Calculated properties

Calculations on the aqueous cleavage of the Mo-O bond of MoO2(OH)-OMoO2OH (a cluster model of MoO3) by OH⁻ (3 further explicit waters, etchant at 1 mol/L, hydrolysis) with ωB97M-V/SMD//B3LYP-D4 (remark: this method missed its lab check; the metal has fewer neighbors than in many solids, so may react far more easily than its film; the metal may hold too few waters; ωB97M-V's barriers on metals are below measured ones; forms with a further bridge, which can be much lower, were left out) yield a Gibbs energy barrier at 25 °C (largest rise from the reactants or any minimum reached first) of 29.8 kJ/mol and a log10 of the Eyring rate per bond in s⁻¹ (25 °C, 1 mol/L of etchant) of 7.6.

Calculations on the reaction of the HF2⁻ anion with Si(OSiH3)F2–OSiH3 (model compound for SiO2) that cleaves the Si–O linkage in water (2 additional explicit waters, etchant concentration 1 mol/L, associative mechanism, alternative to the lowest-energy path located) with DLPNO-CCSD(T)/CBS//B3LYP-D4 plus ωB97M-V/SMD solvation (remark: this method missed its lab check) yield a Gibbs energy barrier at 25 °C (largest rise from the reactants or any minimum reached first) of 41.5 kJ/mol.

With ωB97M-V/SMD//B3LYP-D4, we obtain for the aqueous cleavage of the Si-Si bond of SiF3-SiH2F (a cluster model of silicon) by HF2⁻ (3 further explicit waters, etchant at 1 mol/L, associative path) (remark: this method missed its lab check) a Gibbs energy barrier at 25 °C (largest rise from the reactants or any minimum reached first) of 55.0 kJ/mol and a log10 of the Eyring rate per bond in s⁻¹ (25 °C, 1 mol/L of etchant) of 3.2.

With r2SCAN-D4/SMD//B3LYP-D4, we obtain for OH⁻ attack on Si(SiH3)3–F (molecular model of silicon after a halogen etch) in water with rupture of the Si–F bond (microsolvated by 6 extra waters, 1 mol/L etchant, associative route) (remark: this method missed its lab check) a Gibbs energy barrier at 25 °C (largest rise from the reactants or any minimum reached first) of 11.6 kJ/mol and a log10 of the Eyring rate per bond in s⁻¹ (25 °C, 1 mol/L of etchant) of 10.8.

Calculations on F⁻ attack on a Si(OH)F2-OSiH3 cluster representing SiO2 with Si–O bond rupture in aqueous medium (microsolvated by 4 extra waters, 1 mol/L etchant, associative route) with PBE0-D3(BJ)/SMD//B3LYP-D4 (remark: this method missed its lab check) yield a Gibbs energy barrier at 25 °C (largest rise from the reactants or any minimum reached first) of 61.3 kJ/mol and a log10 of the Eyring rate per bond in s⁻¹ (25 °C, 1 mol/L of etchant) of 2.1.

Calculations on the reaction in which HF cleaves the Sn–N bond of SnF3-NHSn(OH)3, a model fragment of an oxidised tin nitride surface, in an aqueous medium (microsolvated by 3 extra waters, 1 mol/L etchant, metal binds the entering ligand first) with PBE0-D3(BJ)/SMD//B3LYP-D4 (remark: this method missed its lab check; rough, as its top isn't a saddle; the metal has fewer neighbors than in many solids, so may react far more easily than its film; the metal may hold too few waters; ωB97M-V's barriers on metals are below measured ones; forms with a further bridge, which can be much lower, were left out) yield a Gibbs energy barrier at 25 °C (largest rise from the reactants or any minimum reached first) of 96.3 kJ/mol and a log10 of the Eyring rate per bond in s⁻¹ (25 °C, 1 mol/L of etchant) of -4.1.

With ωB97M-V/SMD//B3LYP-D4, we obtain for Ge–O bond cleavage in Ge(OGeH3)(OH)2-OGeH3 (a cluster model of GeO2) by HF together with H3O⁺ in aqueous solution (microsolvated by 3 additional H2O, c(preassociated etchant) = 1 mol/L, associative path) (remark: this method missed its lab check) a Gibbs energy barrier at 25 °C (largest rise from the reactants or any minimum reached first) of 27.0 kJ/mol and a log10 of the Eyring rate per bond in s⁻¹ (25 °C, 1 mol/L of preassociated etchant) of 8.1.

Calculations on the aqueous cleavage of the Ge-O bond of Ge(OH)3-OGe(OH)3 (a cluster model of GeO2) by water (6 further explicit waters, in pure water, associative path) with ωB97M-V/SMD//B3LYP-D4 (remark: this method missed its lab check) yield a Gibbs energy barrier at 25 °C (largest rise from the reactants or any minimum reached first) of 40.4 kJ/mol and a log10 of the Eyring rate per bond in s⁻¹ (25 °C, in pure water) of 5.7.

With r2SCAN-D4/SMD//B3LYP-D4, we obtain for the aqueous oxidation of the Si-H bond of SiF3-H by peracetic acid with HF (stepwise oxidation mechanism, with 3 additional explicit waters, etchant as a preformed complex at 1 M) (remark: this method missed its lab check) a Gibbs energy barrier at 25 °C (largest rise from the reactants or any minimum reached first, even off the path) of 38.5 kJ/mol and a log10 of the Eyring rate per bond in s⁻¹ (25 °C, 1 mol/L of preassociated etchant) of 6.0.

Calculations on cleavage of the Si–O bond of Si(CH3)2(OH)–OSiH3, a molecular model of a low-κ organosilicate dielectric, by HF together with HCl in water (microsolvated by 3 additional H2O, c(preassociated etchant) = 1 mol/L, associative path) with PBE0-D3(BJ)/SMD//B3LYP-D4 (remark: this method missed its lab check) yield a Gibbs energy barrier at 25 °C (largest rise from the reactants or any minimum reached first) of 70.8 kJ/mol and a log10 of the Eyring rate per bond in s⁻¹ (25 °C, 1 mol/L of preassociated etchant) of 0.4.

Calculations on the aqueous cleavage of the Hf-N bond of Hf(NH2)3-NHHf(NH2)3 (a cluster model of a nitrogen-rich nitride of Hf) by F⁻ (microsolvated by 3 extra waters, 1 mol/L etchant, metal binds the entering ligand first) with LC-ωPBE-D3(BJ)/SMD//B3LYP-D4 (remark: this method missed its lab check; another path, with a much lower barrier, may be taken instead; the metal has fewer neighbors than in many solids, so may react far more easily than its film; the metal may hold too few waters; ωB97M-V's barriers on metals are below measured ones; forms with a further bridge, which can be much lower, were left out) yield a Gibbs energy barrier at 25 °C (largest rise from the reactants or any minimum reached first) of 57.2 kJ/mol and a log10 of the Eyring rate per bond in s⁻¹ (25 °C, 1 mol/L of etchant) of 2.8.

Calculations on the aqueous-phase reaction in which the HO2⁻ anion oxidizes the Si-H bond of a Si(SiH3)3-H cluster used to model silicon (1 M etchant, +2 explicit H2O, multi-step oxidation) with ωB97M-V/C-PCM//B3LYP-D4 (remark: this method missed its lab check; probably too high, as this functional overestimates saddles with a long O-O bond) yield a Gibbs energy barrier at 25 °C (largest rise from the reactants or any minimum reached first) of 88.8 kJ/mol and a log10 of the Eyring rate per bond in s⁻¹ (25 °C, 1 mol/L of etchant) of -2.8.